Calculated properties

DFT-LDA predicts that trigonal Al<sub>4</sub>AuNi (space group P3m1, No. 156) (in the NiCuAl<sub>4</sub> lattice) (remark: doubtful) has a density of states within about 0.2 eV of the Fermi level of 0.312 states/eV per atom.
PBEsol+D3 predicts that tetragonal InNa<sub>2</sub>BO<sub>4</sub> (space group I-4, No. 82) (remark: without LO-TO splitting) has a highest zone-center phonon of 871 cm⁻¹.